| compound | symmetry | system | method | remark | result |
|---|---|---|---|---|---|
| WCo₃N₅ | No. 156 | without spin polarization | r²SCAN | - | mean atomic volume 10.0 Å3/atom |
| Nb₃O₂Br₂F₉ | No. 2 | - | rev-vdW-DF2 | - | energy cost of exfoliation per unit area (ΔE_exf) 9.7 meV Å⁻²; electron affinity of the freestanding monolayer 6.88 eV |
| Ir₆Ba₇O₁₉ | No. 12 | - | HSE06 | - | calculated smallest valence-to-conduction band separation at the same k-point 1.11 eV |
| AlMnHf₄B₄ | No. 187 | - | r²SCAN | the magnetic order is undecided | highest magnetic moment on any atom 3.97 μB; Js 0.00 T; abs((N_↑ − N_↓)/(N_↑ + N_↓)) at EF 0.00 %; magnetic energy difference ΔE = E_other − EFM (lowest-energy other order) -1 meV per magnetic atom |
| Al₂Co₂MnB | No. 194 | - | r²SCAN | - | formation energy from the elements -0.17 eV atom⁻¹ |
| OsCl₅ | No. 2 | - | HSE06 | - | calculated smallest valence-to-conduction band separation at the same k-point 1.82 eV |
| MnCuTeO₄F₂ | No. 33 | - | r2SCAN+U | - | crystallographic density Dx 5.43 g/cc |
| Pt₂TaB | No. 62 | - | r²SCAN | - | total magnetic moment per atom 0.00 μ_B/atom |